When MgZr4O9 in #12 is calculated with r²SCAN, the shear modulus is 75 GPa and the Young modulus is 197 GPa.

We ran r2SCAN+rVV10 on SrAu2SiSe4 in #23 and found that its shear modulus is 11 GPa and its Young modulus is 29 GPa.

When LaMgIn5 in #123 is calculated with r²SCAN, the shear modulus is 24 GPa and the Young modulus is 61 GPa.

We ran r2SCAN+U on CoZr2O5 in #63 and found that its shear modulus is 55 GPa and its Young modulus is 149 GPa.

When MnSb2O6 in P-31m is calculated with r²SCAN, the shear modulus is 59 GPa and the Young modulus is 155 GPa.

We ran r²SCAN on Ca2Ir2Zn in #71 and found that its shear modulus is 41 GPa and its Young modulus is 108 GPa.

We ran r²SCAN on L12 TiCo3 in #221 and found that its shear modulus is 63 GPa and its Young modulus is 172 GPa.

When YbRhSn in #189 is calculated with r2SCAN+rVV10, the shear modulus is 34 GPa and the Young modulus is 91 GPa.

When Sr2MgSb2 in #36 is calculated with r2SCAN+rVV10, the shear modulus is 21 GPa and the Young modulus is 53 GPa.

We ran r2SCAN+rVV10 on MnOCl in #11 and found that its shear modulus is 24 GPa and its Young modulus is 60 GPa.

When Co2Pt3 in #166 is calculated with r²SCAN, the shear modulus is 99 GPa and the Young modulus is 260 GPa.

We ran r²SCAN on ScU4N5 in I4/mmm and found that its shear modulus is 77 GPa and its Young modulus is 204 GPa.